Simulation summary

Q: What does r2SCAN+rVV10 give for Sr dopant on the Hf site at the 180° (100) domain wall in orthorhombic Pca2_1 Hf0.5Zr0.5O2 (with the tetragonal pattern reversed and the polar layers in register, cations ordered in planes that alternate along c, charge -2, defect at (0, 0, 0) of the non-polar parent's cell, one defect per 51 Å² of wall)?
A: The min. Sr bond length (most stable DW site) is 2.25 Å, the Sr Bader charge at the energetically favoured wall site is 1.58 e, the smallest Sr bond length, lower-energy domain is 2.26 Å and the net Bader charge of Sr in the lower-energy domain is 1.58 e.